Computed values

formula & symmetry & system & theory & frequency below which heat is carried (50%) [cm-1] & frequency below which heat is carried (90%) [cm-1] \\
\hline
monoclinic SrMnOSe & No. 11 & at T = 300 K & DFT-r2SCAN & 45 & 115 \\
monoclinic LaCuSe$_{2}$ & No. 14 & at T = 300 K & DFT-r2SCAN & 35 & 93 \\
M'-DyTaO$_{4}$ & - & at T = 600 K & DFT-r2SCAN & 68 & 378 \\
orthorhombic SiAsSe & No. 52 & at T = 300 K & r²SCAN+rVV10 & 41 & 116 \\